Computed values

When an O atom (neighbours Zn at 1.90 Å (which has 4 O), Zn at 1.93 Å (4 O), In at 2.08 Å (5 O); 2.77 Å from the defect) at an O vacancy holding two H (charge 0; as two H on metals; the missing O was bonded to 1 In and 3 Zn; nearest metals Zn at 1.9 Å, Zn at 2.1 Å, Zn at 2.2 Å, In at 2.3 Å and Zn at 3.0 Å) in amorphous ternary oxide containing indium and zinc in a mole ratio of 1 to 3 is calculated with HSE06 on r2SCAN geometries (remark: such values missed their lab check; a learned potential made the glass), the ¹⁷O quadrupolar coupling constant C_Q is 5.14 MHz and the η_Q is 0.57. We ran r2SCAN with semicore states on an O atom (bonded to 1 In and 3 Zn at 1.96 to 2.17 Å) in amorphous In-Ga-Zn oxide (In:Ga:Zn = 5:1:6) (defect-free, quenched sample 2) (remark: such values missed their lab check; a learned potential made the glass) and found that its ¹⁷O quadrupolar coupling constant C_Q is -1.18 MHz. When an O atom (bonded to 2 In and 2 Zn; 3.50 Å from the defect) at an O vacancy holding one H (charge -1; as H on metal; the missing O was bonded to 2 In, 1 Ga and 1 Zn; nearest metals In at 1.5 Å, In at 1.8 Å, In at 2.6 Å, In at 2.8 Å and Ga at 3.4 Å) in non-crystalline In–Ga–Zn oxide with [In]:[Ga]:[Zn] = 2:3:1 is calculated with r2SCAN (remark: such values missed their lab check; a learned potential made the glass; metals trap two of the electrons, and in HSE06 such forms are almost never as stable as charge +1; the sign means little, as η is near 1), the ¹⁷O quadrupolar coupling constant C_Q is 1.36 MHz and the η_Q is 0.90. We ran LAK on r2SCAN geometries on an O atom (bonded to 1 In and 2 Zn at 1.90 to 2.05 Å) in low-density a-InGaZnO4 (ρ = 5.24 g/cm³) (melt-quench model no. 2, without defects) (remark: such values missed their lab check; a learned potential made the glass; the sign means little, as η is near 1) and found that its ¹⁷O quadrupolar coupling constant C_Q is -4.58 MHz. We ran HSE06 on r2SCAN geometries on an O atom (bonded to 1 In and 2 Ga; 3.28 Å from the defect) at an O vacancy (charge 0; the missing O was bonded to 3 Ga; nearest metals Ga at 1.4 Å, Ga at 1.5 Å, Ga at 2.3 Å, Ga at 2.7 Å and Ga at 3.4 Å) in amorphous ternary oxide containing indium and gallium in a mole ratio of 1 to 5 (remark: such values missed their lab check; a learned potential made the glass; includes a lasting rearrangement of the glass) and found that its ¹⁷O quadrupolar coupling constant C_Q is 5.55 MHz. We ran r2SCAN with semicore states on an O atom (bonded to 1 Ga and 2 Zn at 1.83 to 1.99 Å) in amorphous In-Ga-Zn oxide (In:Ga:Zn = 1:1:2) (defect-free, quenched sample 5) (remark: such values missed their lab check; a learned potential made the glass) and found that its ¹⁷O quadrupolar coupling constant C_Q is 5.33 MHz. We ran LAK on r2SCAN geometries on an O atom (bonded to 3 Ga; 2.83 Å from the defect) at interstitial H (charge +1; as a hydroxyl; nearest metals Ga at 2.4 Å, Ga at 2.5 Å, Ga at 2.5 Å, Ga at 2.7 Å and Ga at 2.8 Å) in a-Ga2O3 (remark: such values missed their lab check; a learned potential made the glass) and found that its ¹⁷O quadrupolar coupling constant C_Q is 5.40 MHz. We ran r2SCAN on an O atom (bonded to 1 Ga and 2 Zn; 3.65 Å from the defect) at an O vacancy holding one H (charge -1; as H on metal; the missing O was bonded to 2 Ga and 1 Zn; nearest metals Ga at 1.3 Å, Ga at 2.0 Å, Zn at 2.1 Å, Ga at 3.1 Å and Ga at 3.3 Å) in amorphous ternary oxide containing gallium and zinc in a mole ratio of 2 to 1 (remark: such values missed their lab check; a learned potential made the glass; metals trap two of the electrons, and in HSE06 such forms are almost never as stable as charge +1) and found that its ¹⁷O quadrupolar coupling constant C_Q is 5.48 MHz and its η_Q is 0.88. When an O atom (bonded to 3 Ga; 2.85 Å from the defect) at an O vacancy holding two H (charge 0; as two H on metals; the missing O was bonded to 3 Ga; nearest metals Ga at 1.6 Å, Ga at 2.0 Å, Ga at 2.1 Å, Ga at 3.5 Å and Ga at 3.5 Å) in amorphous ternary oxide containing gallium and zinc in a mole ratio of 5 to 1 is calculated with HSE06 on r2SCAN geometries (remark: such values missed their lab check; a learned potential made the glass), the ¹⁷O quadrupolar coupling constant C_Q is 5.47 MHz. When an O atom (bonded to 3 In and 1 Ga; 3.93 Å from the defect) at interstitial H (charge +1; as a hydroxyl; nearest metals In at 2.6 Å, In at 2.6 Å, Ga at 2.8 Å, In at 2.8 Å and In at 3.2 Å) in amorphous ternary oxide containing indium and gallium in a mole ratio of 3 to 1 is calculated with HSE06 on r2SCAN geometries (remark: such values missed their lab check; a learned potential made the glass; includes a lasting rearrangement of the glass), the ¹⁷O quadrupolar coupling constant C_Q is 2.05 MHz. We ran LAK on r2SCAN geometries on an O atom (bonded to 4 Zn; 3.73 Å from the defect) at interstitial H (charge -1; as H on metal; nearest metals Zn at 1.6 Å, Zn at 2.7 Å, Zn at 2.8 Å, Zn at 3.0 Å and Zn at 3.2 Å) in amorphous Ga-Zn oxide (Ga:Zn = 1:5) (remark: such values missed their lab check; a learned potential made the glass; usually not the lowest form at this charge; includes a lasting rearrangement of the glass) and found that its ¹⁷O quadrupolar coupling constant C_Q is -0.84 MHz. When an O atom (bonded to 1 In and 3 Zn; 3.89 Å from the defect) at an O vacancy (charge +2; the missing O was bonded to 1 In and 3 Zn; nearest metals Zn at 2.0 Å, Zn at 2.0 Å, Zn at 2.3 Å, In at 2.7 Å and In at 3.3 Å) in amorphous ternary oxide containing indium and zinc in a mole ratio of 2 to 1 is calculated with HSE06 on r2SCAN geometries (remark: such values missed their lab check; a learned potential made the glass), the ¹⁷O quadrupolar coupling constant C_Q is -1.17 MHz.